First-principles data

[transition-state theory on RPBE with PBEsol's prefactor] Al/Al(111), single adatom at an A-type step with alternating Al and W edge atoms (remark: the same calculation in r2SCAN+rVV10 missed its lab check on barriers; the adatom is metastable, as it's lower once it enters or rearranges the surface; probably depends on the cell's size; the added element's arrangement is assumed): rate per path of hopping along the step's foot (25 °C) = 13 s⁻¹, rate per path of hopping along the step's foot (100 °C) = 2900 s⁻¹, rate per path of hopping along the step's foot (250 °C) = 1.4e+06 s⁻¹, rate per path of hopping along the step's foot (400 °C) = 4.3e+07 s⁻¹
[transition-state theory on RPBE with r2SCAN+rVV10's prefactor] Nb monomer at a close-packed step on W(110) (remark: the same calculation in r2SCAN+rVV10 missed its lab check on barriers): rate per path of hopping along the step's foot (25 °C) = 8.8 s⁻¹, rate per path of hopping along the step's foot (100 °C) = 1800 s⁻¹, rate per path of hopping along the step's foot (250 °C) = 780000 s⁻¹, rate per path of hopping along the step's foot (400 °C) = 2.3e+07 s⁻¹